First-principles data

Crystal, Space group, Method, Cell volume per atom [Å^3/atom]
Remeika phase Sn13Co4Sm3, -, r2SCAN meta-GGA, 21.7
monoclinic Sr3AsN, P21/m, r2SCAN+rVV10, 31.1
orthorhombic CrLi5Br8, Cmmm, r2SCAN+U, 23.1
triclinic C20H12N2O4Pb, P-1, r2SCAN+rVV10, 10.6